An O atom (bonded to 2 Ga and 1 Zn; 2.58 Å from the defect) at an O vacancy with one H 2.8 Å away (charge -1; as H on metal; the missing O was bonded to 2 Ga and 1 Zn; the metals nearest to the vacant site are Ga at 1.5 Å, Ga at 1.5 Å, Zn at 2.6 Å, Ga at 3.5 Å and Zn at 3.5 Å) in a-GaZnO (Ga:Zn = 2:1) was studied in DFT-r2SCAN (remark: not checked against measurements; a learned potential made the glass; metals trap two of the electrons; without the cell's charged background, about 0.2 eV higher per unit of positive charge; with the core hole its sign may differ), where its initial-state O 1s binding energy relative to the average for oxygen in the defect-free film equals -0.31 eV and its initial-state ΔBE(O 1s) vs. the same atom without the defect equals -0.06 eV. Within DFT-r2SCAN, an O atom (bonded to 3 In and 1 Zn; 3.50 Å from the defect) at an O vacancy with one H 2.0 Å away (charge -1; as H on metal; the missing O was bonded to 1 In, 1 Ga and 1 Zn; the metals nearest to the vacant site are Zn at 1.6 Å, Ga at 1.7 Å, In at 2.3 Å, Zn at 3.4 Å and In at 3.4 Å) in amorphous indium gallium zinc oxide with an atomic ratio of In:Ga:Zn = 5:1:6 (remark: not checked against measurements; a learned potential made the glass; it may ionize in a larger cell; metals trap two of the electrons, and in HSE06 such forms are almost never as stable as charge +1; without the cell's charged background, about 0.2 eV higher per unit of positive charge; with the core hole its sign may differ) is found to have an initial-state O 1s binding energy relative to the average for oxygen in the defect-free film of -0.17 eV and an initial-state ΔBE(O 1s) vs. the same atom without the defect of -0.05 eV. Within DFT-r2SCAN, an O atom (bonded to 2 Ga and 2 Zn; 2.67 Å from the defect) at interstitial H (charge -1; as H on metal; nearest metals Zn at 1.6 Å, Zn at 1.8 Å, Ga at 2.8 Å, Zn at 2.9 Å and Zn at 2.9 Å) in a-GaZnO (Ga:Zn = 1:1) (remark: not checked against measurements; a learned potential made the glass; usually not the lowest form at this charge; without the cell's charged background, about 0.2 eV higher per unit of positive charge; with the core hole its sign may differ) is found to have an initial-state O 1s binding energy relative to the average for oxygen in the defect-free film of 0.52 eV and an initial-state ΔBE(O 1s) vs. the same atom without the defect of -0.22 eV. Within DFT-r2SCAN, an O atom (of a hydroxyl; neighbours Zn at 2.07 Å (which has 4 O), In at 2.18 Å (6 O), In at 2.38 Å (5 O); H at 0.972 Å; 0.97 Å from the defect) at interstitial H (charge -1; as a hydroxyl; nearest metals Zn at 2.5 Å, In at 2.5 Å, Zn at 2.5 Å, Zn at 2.6 Å and In at 2.7 Å) in amorphous indium gallium zinc oxide with an atomic ratio of In:Ga:Zn = 2:1:3 (remark: not checked against measurements; a learned potential made the glass; it may ionize in a larger cell; metals trap two of the electrons, and in HSE06 such forms are almost never as stable as charge +1; without the cell's charged background, about 0.2 eV higher per unit of positive charge; with the core hole its sign may differ) is found to have an initial-state O 1s binding energy relative to the average for oxygen in the defect-free film of 0.97 eV and an initial-state ΔBE(O 1s) vs. the same atom without the defect of 1.49 eV. An O atom (bonded to 2 In and 1 Ga; to 1 In and 2 Ga without the defect; 2.14 Å from the defect) at an O vacancy (charge +2; the missing O was bonded to 3 In and 1 Ga; nearest metals In at 2.1 Å, Ga at 2.2 Å, In at 2.3 Å, In at 2.6 Å and Ga at 3.4 Å) in a-InGaO (In:Ga = 1:1) was studied in DFT-r2SCAN (remark: not checked against measurements; a learned potential made the glass; without the cell's charged background, about 0.2 eV higher per unit of positive charge; with the core hole its sign may differ), where its initial-state O 1s binding energy relative to the average for oxygen in the defect-free film equals 0.26 eV and its initial-state ΔBE(O 1s) vs. the same atom without the defect equals 0.11 eV. Within DFT-r2SCAN, an O atom (bonded to 2 In and 2 Zn; 3.76 Å from the defect) at interstitial H (charge -1; as a hydroxyl; nearest metals Zn at 2.4 Å, In at 2.6 Å, In at 2.6 Å, In at 2.7 Å and In at 2.9 Å) in a-InZnO (In:Zn = 5:1) (remark: not checked against measurements; a learned potential made the glass; metals trap two of the electrons, and in HSE06 such forms are almost never as stable as charge +1; includes a lasting rearrangement of the glass; without the cell's charged background, about 0.2 eV higher per unit of positive charge; with the core hole its sign may differ) is found to have an initial-state O 1s binding energy relative to the average for oxygen in the defect-free film of -0.11 eV and an initial-state ΔBE(O 1s) vs. the same atom without the defect of 0.15 eV. An O atom (bonded to 3 In and 1 Zn; 2.60 Å from the defect) at interstitial H (charge -1; as a hydroxyl; nearest metals Zn at 2.6 Å, In at 2.8 Å, Ga at 2.8 Å, In at 2.8 Å and Zn at 2.9 Å) in amorphous indium gallium zinc oxide with an atomic ratio of In:Ga:Zn = 3:1:2 was studied in DFT-r2SCAN (remark: not checked against measurements; a learned potential made the glass; it may ionize in a larger cell; metals trap two of the electrons, and in HSE06 such forms are almost never as stable as charge +1; without the cell's charged background, about 0.2 eV higher per unit of positive charge; with the core hole its sign may differ), where its initial-state O 1s binding energy relative to the average for oxygen in the defect-free film equals -0.48 eV and its initial-state ΔBE(O 1s) vs. the same atom without the defect equals -0.25 eV. Within DFT-r2SCAN, an O atom (bonded to 2 Ga and 1 Zn; 2.84 Å from the defect) at interstitial H (charge -1; as H on metal; nearest metals Ga at 1.5 Å, Ga at 2.4 Å, Ga at 2.6 Å, Ga at 3.0 Å and Ga at 3.1 Å) in amorphous Ga-Zn oxide (Ga:Zn = 5:1) (remark: not checked against measurements; a learned potential made the glass; usually not the lowest form at this charge; without the cell's charged background, about 0.2 eV higher per unit of positive charge; with the core hole its sign may differ) is found to have an initial-state O 1s binding energy relative to the average for oxygen in the defect-free film of -0.62 eV and an initial-state ΔBE(O 1s) vs. the same atom without the defect of -0.20 eV. An O atom (bonded to 3 In and 1 Ga; 3.68 Å from the defect) at interstitial H (charge +1; as a hydroxyl; nearest metals Ga at 2.4 Å, In at 2.6 Å, In at 2.7 Å, In at 3.0 Å and Ga at 3.1 Å) in amorphous In-Ga oxide (In:Ga = 1:2) was studied in DFT-r2SCAN (remark: not checked against measurements; a learned potential made the glass; without the cell's charged background, about 0.2 eV higher per unit of positive charge; with the core hole its sign may differ), where its initial-state O 1s binding energy relative to the average for oxygen in the defect-free film equals 0.23 eV and its initial-state ΔBE(O 1s) vs. the same atom without the defect equals 0.01 eV. An O atom (bonded to 2 In and 1 Ga; 3.76 Å from the defect) at an O vacancy (charge 0; the missing O was bonded to 1 In, 1 Ga and 1 Zn; nearest metals Ga at 1.6 Å, In at 1.6 Å, Zn at 2.0 Å, In at 3.3 Å and Zn at 3.4 Å) in amorphous In-Ga-Zn oxide (In:Ga:Zn = 2:1:2) was studied in DFT-r2SCAN (remark: not checked against measurements; a learned potential made the glass; with the core hole its sign may differ), where its initial-state O 1s binding energy relative to the average for oxygen in the defect-free film equals 0.12 eV and its initial-state ΔBE(O 1s) vs. the same atom without the defect equals -0.22 eV. Within DFT-r2SCAN, an O atom (bonded to 1 In, 2 Ga and 1 Zn; 3.36 Å from the defect) at an O vacancy (charge +2; the missing O was bonded to 4 Zn; nearest metals Zn at 2.2 Å, Zn at 2.5 Å, Zn at 2.6 Å, Ga at 3.3 Å and Ga at 3.6 Å) in amorphous In-Ga-Zn oxide (In:Ga:Zn = 1:1:2) (remark: not checked against measurements; a learned potential made the glass; without the cell's charged background, about 0.2 eV higher per unit of positive charge; with the core hole its sign may differ) is found to have an initial-state O 1s binding energy relative to the average for oxygen in the defect-free film of 0.30 eV and an initial-state ΔBE(O 1s) vs. the same atom without the defect of 0.05 eV. Within DFT-r2SCAN, an O atom (bonded to 3 Ga; to 2 Ga without the defect; 2.38 Å from the defect) at interstitial H (charge -1; as H on metal; nearest metals Ga at 1.5 Å, Ga at 2.2 Å, Ga at 2.7 Å, Ga at 2.8 Å and Ga at 2.9 Å) in amorphous Ga2O3 (remark: not checked against measurements; a learned potential made the glass; usually not the lowest form at this charge; without the cell's charged background, about 0.2 eV higher per unit of positive charge; with the core hole its sign may differ) is found to have an initial-state O 1s binding energy relative to the average for oxygen in the defect-free film of -0.70 eV and an initial-state ΔBE(O 1s) vs. the same atom without the defect of -0.30 eV. An O atom (neighbours Ga at 1.98 Å (which has 4 O), In at 2.10 Å (5 O), Zn at 2.11 Å (4 O); 2.47 Å from the defect) at an O vacancy holding one H (charge +1; as H on metal; the missing O was bonded to 1 In, 1 Ga and 1 Zn; nearest metals Ga at 1.8 Å, Zn at 2.0 Å, In at 2.2 Å, In at 3.3 Å and In at 3.7 Å) in amorphous indium gallium zinc oxide with an atomic ratio of In:Ga:Zn = 10:1:1 was studied in DFT-r2SCAN (remark: not checked against measurements; a learned potential made the glass; the structure isn't a minimum in HSE06; without the cell's charged background, about 0.2 eV higher per unit of positive charge; with the core hole its sign may differ), where its initial-state O 1s binding energy relative to the average for oxygen in the defect-free film equals 0.22 eV and its initial-state ΔBE(O 1s) vs. the same atom without the defect equals 0.34 eV. An O atom (bonded to 2 In and 2 Zn; 3.12 Å from the defect) at an O vacancy holding one H (charge -1; as H on metal; the missing O was bonded to 1 In and 2 Zn; nearest metals Zn at 1.7 Å, In at 1.9 Å, Zn at 2.0 Å, Zn at 3.1 Å and Zn at 3.4 Å) in amorphous In-Zn oxide (In:Zn = 1:1) was studied in DFT-r2SCAN (remark: not checked against measurements; a learned potential made the glass; it may ionize in a larger cell; metals trap two of the electrons, and in HSE06 such forms are almost never as stable as charge +1; without the cell's charged background, about 0.2 eV higher per unit of positive charge; with the core hole its sign may differ), where its initial-state O 1s binding energy relative to the average for oxygen in the defect-free film equals 0.24 eV and its initial-state ΔBE(O 1s) vs. the same atom without the defect equals 0.02 eV. Within DFT-r2SCAN, an O vacancy (charge +2) in amorphous indium gallium zinc oxide with an atomic ratio of In:Ga:Zn = 2:3:1 (remark: not checked against measurements; a learned potential made the glass; without the cell's charged background, about 0.2 eV higher per unit of positive charge; with the core hole its sign may differ; some sites include a lasting rearrangement of the glass) is found to have an O 1s core-level shift ΔE_B in the initial-state approximation, averaged over all O within 4 Å of the defect and referenced to those atoms without the defect (mean value for 36 sites) of 0.18 eV, an initial-state O 1s binding energy shift (averaged over O atoms within 4 Å of the defect, relative to the same atoms in the defect-free structure, minimum of 36 sites) of -0.16 eV and an initial-state O 1s binding energy shift (averaged over O atoms within 4 Å of the defect, relative to the same atoms in the defect-free structure, maximum of 36 sites) of 0.46 eV. An O atom (bonded to 1 In and 2 Ga; 3.24 Å from the defect) at an O vacancy holding two H (charge +2; as one H on metal and a hydroxyl; the missing O was bonded to 1 In and 2 Ga; nearest metals Ga at 1.8 Å, Ga at 1.9 Å, In at 2.3 Å, Ga at 3.1 Å and Ga at 3.3 Å) in a-InGaO (In:Ga = 1:5) was studied in DFT-r2SCAN (remark: not checked against measurements; a learned potential made the glass; without the cell's charged background, about 0.2 eV higher per unit of positive charge; with the core hole its sign may differ), where its initial-state O 1s binding energy relative to the average for oxygen in the defect-free film equals -0.06 eV and its initial-state ΔBE(O 1s) vs. the same atom without the defect equals -0.01 eV.